Computed values

When SrNiF6 in R-3 (on the lattice of CaNiF6) is calculated with DFT (r2SCAN), the lowest zone-center optical phonon frequency (negative if imaginary) is 106.8 cm-1, the mean clamped-ion dielectric constant is 2.800 and the polarization-averaged long-wavelength refractive index is 1.673. We ran DFT-PBEsol on Na2ThP2 in P-3m1, trigonal and found that its lowest zone-center optical phonon frequency (negative if imaginary) is 123.7 cm-1, its mean clamped-ion dielectric constant is 9.805 and its polarization-averaged long-wavelength refractive index is 3.131. When Mg2ZrO4 in Pbam, orthorhombic is calculated with PET-MAD-S 1.6 (machine-learned potential), the lowest zone-center optical phonon frequency (negative if imaginary) is 45.28 cm-1. When Be4Si3CN8 in C2 (-2.4% uniaxial strain along [001]) is calculated with DFT (r2SCAN), the lowest zone-center optical phonon frequency (negative if imaginary) is 200.7 cm-1, the mean clamped-ion dielectric constant is 4.290 and the polarization-averaged long-wavelength refractive index is 2.071.